Computed values

We ran LC-ωPBE + transition-state theory with a kT/h prefactor on a Ge DB (Si3≡Ge•) near the relaxed-Si0.75Ge0.25(001)/SiO2 interface (0.5 Å into the Si0.75Ge0.25 from interface 2, total charge 0, reaction: Ge• + H2O → Ge-OH + H) (remark: one path at one site in one model; the released atom ends up bonded, not free; an end point may not be fully relaxed; not checked against measurements) and found that its log10 of the ZPE-corrected reverse rate constant in s⁻¹ at 125 °C is 2.4 and its log10 of the ZPE-corrected reverse rate constant in s⁻¹ at 400 °C is 6.9.

We ran HISS + transition-state theory with a kT/h prefactor on a threefold As with two Ga and one As neighbour, carrying a dangling bond, near the interface of Al2O3 on As-terminated GaAs(001) (1.6 Å into the GaAs from interface 2, the lower As-terminated (001) face of GaAs against Al2O3, total charge 0, reaction: As-H → H in one of that atom's back bonds) (remark: one path at one site in one model; the bonds that change differ from those named; not checked against measurements) and found that its log10 of the ZPE-corrected reverse rate constant in s⁻¹ at 125 °C is -3.6 and its log10 of the ZPE-corrected reverse rate constant in s⁻¹ at 400 °C is 3.4.

We ran r²SCAN + transition-state theory with a kT/h prefactor on an ordinary near-interface O atom in the Si4O5N2/Si(001) system (0.6 Å into the Si from interface 2, total charge +1, reaction: H in a bond of the channel → H on the interface's O) (remark: one path at one site in one model; an end point may not be fully relaxed; not checked against measurements) and found that its log10 of the ZPE-corrected reverse rate constant in s⁻¹ at 125 °C is -2.7 and its log10 of the ZPE-corrected reverse rate constant in s⁻¹ at 400 °C is 3.9.

When oxygen vacancy (V_O) in the vicinity of the HfO2/Si(001) interface (2.7 Å into the amorphous HfO2 from interface 1, the upper (001) face of Si against HfO2, total charge +2, reaction: H in the O vacancy + H on a nearby anion → the vacancy + H2) is calculated with HISS + transition-state theory with a kT/h prefactor (remark: one path at one site in one model; the vacancy has moved by the end; not checked against measurements), the log10 of the ZPE-corrected reverse rate constant in s⁻¹ at 125 °C is -8.7 and the log10 of the ZPE-corrected reverse rate constant in s⁻¹ at 400 °C is 0.4.

When a Ge dangling bond (backed by three Ge) near the interface of GeO2 on Ge(001) (1.5 Å into the Ge from interface 2, total charge 0, reaction: Ge-H + HF → Ge-F + H2) is calculated with HISS + transition-state theory with a kT/h prefactor (remark: one path at one site in one model; not checked against measurements), the log10 of the ZPE-corrected reverse rate constant in s⁻¹ at 125 °C is -9.7 and the log10 of the ZPE-corrected reverse rate constant in s⁻¹ at 400 °C is -0.2.

When a near-interface O vacancy in a-SiO2/β-Ga2O3(-201) (6.1 Å into the β-Ga2O3 from interface 1, total charge 0, reaction: the O vacancy + H2 → 2 H on its cations) is calculated with r²SCAN+rVV10 + transition-state theory with a kT/h prefactor (remark: one path at one site in one model; the H2 is bound to the site; not checked against measurements), the log10 of the ZPE-corrected reverse rate constant in s⁻¹ at 125 °C is -7.3 and the log10 of the ZPE-corrected reverse rate constant in s⁻¹ at 400 °C is 1.2.

We ran r²SCAN+rVV10 + transition-state theory with a kT/h prefactor on an O vacancy near the interface of amorphous Al2O3 on monolayer MoS2 (1.5 Å into the amorphous Al2O3 from interface 1, total charge +2, reaction: H in the O vacancy + H on a nearby anion → the vacancy + H2) (remark: one path at one site in one model; may include a change elsewhere in the stack; the products have a lower arrangement; not checked against measurements) and found that its log10 of the ZPE-corrected reverse rate constant in s⁻¹ at 125 °C is 4.2 and its log10 of the ZPE-corrected reverse rate constant in s⁻¹ at 400 °C is 8.0.

When an O vacancy near the interface of SiO2 on relaxed Si0.25Ge0.75(001) (1.4 Å into the amorphous SiO2 from interface 1, total charge 0, reaction: Si-Si + H2 → Si-H + H-Si) is calculated with HSE06 + transition-state theory with a kT/h prefactor (remark: one path at one site in one model; the products have a lower arrangement; not checked against measurements), the log10 of the ZPE-corrected reverse rate constant in s⁻¹ at 125 °C is -9.0 and the log10 of the ZPE-corrected reverse rate constant in s⁻¹ at 400 °C is 0.2.

When an N vacancy near the interface of pseudomorphic Al0.25Ga0.75N on GaN(0001) (6.2 Å into the GaN from interface 2, the N face, (000-1), of GaN against Al0.25Ga0.75N, total charge +2, reaction: H in the N vacancy → the vacancy + H on a nearby anion) is calculated with HISS + transition-state theory with a kT/h prefactor (remark: one path at one site in one model; the products have a lower arrangement; not checked against measurements), the log10 of the ZPE-corrected reverse rate constant in s⁻¹ at 125 °C is 2.4 and the log10 of the ZPE-corrected reverse rate constant in s⁻¹ at 400 °C is 6.9.

We ran HISS + transition-state theory with a kT/h prefactor on a regular Si–O bond near the interface in a HfO2/SiO2/Si(110) stack (1.0 Å into the amorphous SiO2 from interface 1, the upper (110) face of Si against SiO2, total charge 0, reaction: among the atoms of Si-O + H2, a step that breaks H-H and forms O-H and Si-H) (remark: one path at one site in one model; a more direct path may be much lower; may include a change elsewhere in the stack; not checked against measurements) and found that its log10 of the ZPE-corrected reverse rate constant in s⁻¹ at 125 °C is 6.1 and its log10 of the ZPE-corrected reverse rate constant in s⁻¹ at 400 °C is 9.1.

We ran r²SCAN + transition-state theory with a kT/h prefactor on a Ge dangling bond (backed by three Ge) near the interface of SiO2 on Ge(001) (1.1 Å into the Ge from interface 2, total charge 0, reaction: Ge-H → bare Ge + H in a nearby bond) (remark: one path at one site in one model; the products have a lower arrangement; not checked against measurements) and found that its log10 of the ZPE-corrected reverse rate constant in s⁻¹ at 125 °C is 6.3 and its log10 of the ZPE-corrected reverse rate constant in s⁻¹ at 400 °C is 9.2.

We ran r²SCAN + transition-state theory with a kT/h prefactor on an O vacancy near the interface of SiO2 on the polar faces of 4H-SiC (3.1 Å into the amorphous SiO2 from interface 1, the Si face, (0001), of 4H-SiC against SiO2, total charge 0, reaction: Si-Si + a free H atom → Si• + H-Si, or a bridge of H) (remark: one path at one site in one model; not checked against measurements) and found that its log10 of the ZPE-corrected reverse rate constant in s⁻¹ at 125 °C is -10.7 and its log10 of the ZPE-corrected reverse rate constant in s⁻¹ at 400 °C is -0.8.